crystal	space group	system	method	remark	Hf-177 isotropic HFCC [MHz]	¹⁷⁷Hf anisotropic hyperfine parameter b (A∥ = a + 2b) [MHz]
monoclinic hafnia	P21/c	Sc at the Hf position adjacent to an O-site vacancy (Sc_{Hf}–V_{O}), charge 0, spin 1/2, on the O site with 3 Hf at a mean 2.08 Å, about C1 symmetry, nucleus: Hf with 7 O at 2.05 to 2.25 Å, 3.38 Å from the atom with the most spin	r²SCAN on HSE06 geometries	hardly checked against measurements for such a metal; the orbital term is left out, and may be large; the isotropic part lacks core polarization	16.0	0.41